DFT results

## surface step N2H4* + O* → NH2NH* + OH* on an Ru(0001) slab carrying 9.8 preadsorbed O atoms per nm², lateral cell area: 1.02 nm²
r²SCAN+rVV10//rev-vdW-DF2 results
remark: the same calculation in rev-vdW-DF2 missed its lab check on clean surfaces' barriers; the layer rearranges into a higher form than its reference, and a lower one may exist
activation barrier from reactants adsorbed at infinite separation: 0.71 eV
Ea,rev (from separately adsorbed products): 0.96 eV
ETS(covered) − ETS(clean), both relative to the gas phase: 0.74 eV

## the reaction Al(CH3)3F* + MoO2F* → Al(CH3)2F* + MoO2(CH3)F* on Mo(110)
r²SCAN+rVV10//rev-vdW-DF2 results
remark: the same calculation in rev-vdW-DF2 missed its lab check; close to its periodic image, so may depend on the cell's size; only an estimate, as no saddle converged
activation barrier from reactants adsorbed at infinite separation: 0.11 eV